Task: estimate the HSE06 + Boltzmann transport with a constant mean free path result for orthorhombic ZrPdSi (#62) (geometry optimized at the r²SCAN level, axis convention b < a < c) (remark: the same calculation in r2SCAN missed its lab check; its Fermi surface is small, so slight doping could change this greatly).
Answer: normal Hall coefficient at 295 K (low field along a, negative for n-type conduction) -147 ×10⁻¹⁰ m³/C, weak-field ordinary Hall coefficient at 295 K with the magnetic field along the b axis 91.1 ×10⁻¹⁰ m³/C, low-field ordinary Hall coeff. (295 K, B ∥ c, n-type negative) 66.4 ×10⁻¹⁰ m³/C and ordinary Hall coefficient R<sub>0</sub> in the weak-field limit at 295 K, averaged over directions (negative for electron-like carriers) 3.47 ×10⁻¹⁰ m³/C